r2SCAN+rVV10 run on TaN(10-11) [P-62m] on top of HfO2(010) [Pbca] (remark: this method failed a lab check: work of separation) finished: work of separation (WoS) = 2.74 J/m^2
r2SCAN+rVV10 run on tetragonal MoO2(101) on top of hexagonal Na3P(0001) (remark: this method failed a lab check: work of separation) finished: work of separation (WoS) = 0.95 J/m^2
r2SCAN+rVV10 run on rock-salt MgO(100) on top of trigonal Te(10-10) finished: work of separation (WoS) = 0.35 J/m^2, shortest interatomic distance across the interface = 3.00 Å, interfacial dipole shift = -0.17 eV
r2SCAN+rVV10 run on hexagonal MoC(11-20) on top of rhombohedral AlF3(10-11) (remark: this method failed a lab check: work of separation) finished: work of separation (WoS) = 0.94 J/m^2
r2SCAN+rVV10 run on tetragonal RbAlF4(100) on top of trigonal HfS2(0001) finished: work of separation (WoS) = 0.23 J/m^2, shortest interatomic distance across the interface = 3.15 Å, interfacial dipole shift = 0.00 eV
r2SCAN+rVV10 run on cubic InSb(100) on top of chalcopyrite CuBS2(103) finished: work of separation (WoS) = 0.63 J/m^2, shortest interatomic distance across the interface = 2.58 Å, interfacial dipole shift = -0.31 eV
r2SCAN+rVV10 run on I4/mmm Pa(110) on P31c Si3N4(10-10) (remark: this method failed a lab check: work of separation) finished: work of separation (WoS) = 2.85 J/m^2
r2SCAN+rVV10 run on V(110)–Mg-terminated cubic perovskite-type KMgF3(001) interface (remark: this method failed a lab check: a work of adhesion's change between two substrates) finished: interfacial cleavage energy = 0.62 J/m^2, work of adhesion (lesser of the work of separation and twice the metal surface energy) = 0.62 J/m^2, Young's contact angle = 142 °
r2SCAN+rVV10 run on Pnma GeSe(001) on Pnma LaGaO3(001) finished: work of separation (WoS) = 0.72 J/m^2, shortest interatomic distance across the interface = 1.82 Å, interfacial dipole shift = 0.21 eV
r2SCAN+rVV10 run on P63/mmc Ta2AlC(0001) on Fm-3m YP(100) finished: work of separation (WoS) = 2.84 J/m^2, shortest interatomic distance across the interface = 2.55 Å, ΔΦ (Ta2AlC relative to YP) = 1.14 eV
r2SCAN+rVV10 run on hexagonal C(0001) on top of tetragonal SnO2(100) (remark: this method failed a lab check: work of separation) finished: work of separation (WoS) = 0.34 J/m^2
r2SCAN+rVV10 run on tetragonal Cu2CdSiTe4(110) on top of rhombohedral GeTe(11-20) finished: work of separation (WoS) = 0.50 J/m^2, shortest interatomic distance across the interface = 2.51 Å, interfacial dipole shift = -0.03 eV
r2SCAN+rVV10 run on rhombohedral Bi3Se4(0001) on top of monoclinic TaTe2(20-1) finished: work of separation (WoS) = 0.28 J/m^2, shortest interatomic distance across the interface = 3.47 Å, ΔΦ (Bi3Se4 relative to TaTe2) = -0.42 eV
r2SCAN+rVV10 run on orthorhombic Cu3Ge(100) on top of cubic K2Se(111) (remark: this method failed a lab check: work of separation) finished: work of separation (WoS) = 0.37 J/m^2
r2SCAN+rVV10 run on F-43m InP(111)B on P63/mmc InSe(0001) finished: work of separation (WoS) = 0.35 J/m^2, shortest interatomic distance across the interface = 2.69 Å, interfacial dipole shift = 0.33 eV
r2SCAN+rVV10 run on Al3Sc(111)–FeB-type TiB(210) interface (remark: this method failed its lab check) finished: interfacial cleavage energy = 3.35 J/m^2, work of adhesion (lesser of the work of separation and twice the metal surface energy) = 3.00 J/m^2, Young's contact angle = 0 °